DFT results

crystal, case, method, remark, EB(Ru 3d5/2) − EB(substrate Ru 3d5/2) [eV]
clean (110)-oriented RuAl surface, "surface Ru atom (bonded to 6 Al and 4 Ru, and to Cl and W of the adsorbate; 0.2 Å above the adsorbate-free surface's top heavy atom; one of 2 alike) beside intact adsorbed WOCl4, coverage 1.00 × 10¹⁴ cm⁻²", RPBE ΔSCF on r2SCAN+rVV10 geometries, "its lab check passed, but had no case like this; at best metastable, as a reacted form is lower", 0.25